DFT results

In4SnSe2S6 [R3m] | r2SCAN+rVV10 | V/N 24.3 Å³ per atom
PbMgTeO6 [P321] | DFT (r2SCAN) | ΔEf -1.54 eV per atom
RbTa3O7(O2) [C2/m, No. 12] | hybrid DFT (HSE06) | calculated minimum direct band gap 4.04 eV | calculated electronic band gap Eg with SOC included 4.02 eV | density ρ 6.65 g/cc | formation energy with respect to competing phases 89 meV per atom
NiFe2O4 [Imma, No. 74] | DFT (r2SCAN) | density ρ 5.39 g/cc | formation energy with respect to competing phases 33 meV per atom | E_coh per atom 5.16 eV per atom; vs experiment: NiFe2O4 (spinel, Fd-3m): density = 5.38 g/cm³ (X-ray density)
ordered Ba0.5Ca0.5Te [P63/mmc, No. 194] | hybrid DFT (HSE06) | calculated minimum direct band gap 2.86 eV | calculated electronic band gap Eg with SOC included 1.88 eV
Ac3GeSe2 [Immm, No. 71] | DFT (r2SCAN) | modulus of elasticity in shear 35 GPa | E-modulus 87 GPa
Mo8Si15S [P4mm] | DFT (r2SCAN) | density ρ 6.30 g/cc | formation energy with respect to competing phases 104 meV per atom | E_coh per atom 5.32 eV per atom | density of states at the Fermi level 0.14 per eV per atom
Sc2Hf3Pt3Cu2Sn5 [C2] | hybrid DFT (HSE06) | calculated Eg 0.41 eV
CaHfN2 [P63/mmc] | hybrid DFT (HSE06) | calculated Eg 1.68 eV
wurtzite BeSe | a calculation of effective masses (r2SCAN on HSE06's structure, without spin-orbit coupling) | average hole effective mass 0.81 mₑ | mh* along the lightest direction 0.71 mₑ | hole effective mass in the heaviest direction 1.14 mₑ | m*_DOS,h 1.31 mₑ | splitting between the top two valence bands at the VBM 0.00 eV | smallest energy separation to the next band among states near the valence band maximum 0.00 eV
Mg2PdGeO6 [R3, No. 146] | r2SCAN+rVV10 | bulk modulus B 183 GPa
CsPrTe2 [R-3m, No. 166] | r2SCAN+rVV10 (remark: 4f moments left out) | magnetic moment 0.00 μ_B/atom
(2 1 0) MnCo10Al9 surface [I4/m, No. 87] | DFT (r2SCAN) | E_ads(N) from r2SCAN -0.71 eV
ordered In0.5Ga0.5Te [P21/c, No. 14] | r2SCAN+rVV10 | calculated minimum direct band gap 0.63 eV
MnSn3O8 [P21/c, No. 14] | r2SCAN+rVV10 | mass loss as O2 in the first decomposition step 1.8 %
Mg5PdCd4Si10P20 [I-4, No. 82] | DFT (r2SCAN) | E-modulus 102 GPa
Ag2HgSI2 [Cmc21, No. 36] | r2SCAN+rVV10 | ΔEf -0.26 eV per atom
Sc2WO6 [P321, No. 150], H interstitial (H(i)) | derived from HSE06, and from the study of a defect (r2SCAN, against HSE06's band edges, with one trapped carrier's self-interaction removed), and from the study of a defect (r2SCAN, against HSE06's band edges) | H⁺ formation energy at the hydrogen donor level 1.08 eV
Y3BiO3 [C2/m, No. 12] | DFT (PBEsol) | bulk modulus B 103 GPa
Pt3In2 [Pmma, No. 51] | DFT (r2SCAN) | ΔEf -0.54 eV per atom
LiNbO3-type ZnGeO3 [R3c], (01-15) surface | DFT (r2SCAN) | surface energy σ 1.24 J/m²
(2 1 0) Cd2SnGeN4 surface [Pc, No. 7] | r2SCAN+rVV10 | surface energy σ 1.75 J/m²
Sr2ScV2O9 [P21/m, No. 11] | DFT (r2SCAN) (remark: the magnetic order is undecided) | max. atomic moment 0.75 Bohr magnetons | spontaneous magnetization 0.06 T | ferromagnetic stabilization energy relative to the lowest competing magnetic order 0.0 meV per magnetic atom
Li4Sc3Zr7Ir8Cu3Sn6Sb4 [P2], (001) surface | DFT (r2SCAN) (remark: may be polar) | surface energy σ 1.43 J/m²
HgGa2S4 [I-4] | HSE06+D3 | magnetic moment 0.00 μ_B/atom
CuMg2O3 [P4/nmm, No. 129] | r2SCAN+U+rVV10 | density ρ 4.76 g/cc | formation energy with respect to competing phases 63 meV per atom
Lu2Ti2O5Se2 [R3m] | DFT (r2SCAN) | particle elongation (Gibbs–Wulff construction) 1 | Wulff shape flatness 10.91 | fraction of the Wulff shape covered by the predominant {hkl} family 86 %
(10-11) AgZnAl surface [P-3m1, No. 164] | DFT (r2SCAN) | vacuum work function 4.30 eV
K5Na24 [I-43m] | DFT (r2SCAN) | ΔEf 0.01 eV per atom
Pt2Cu [C2/m], (13-1) surface | r2SCAN+rVV10 | surface energy σ 2.07 J/m²
(1 1 0) ordered In0.5Al0.5S surface [I4/mcm, No. 140] | r2SCAN+rVV10 | surface energy σ 0.22 J/m²
K4WO5 [I4, No. 79] | DFT (r2SCAN) | magnetic moment 0.00 μ_B/atom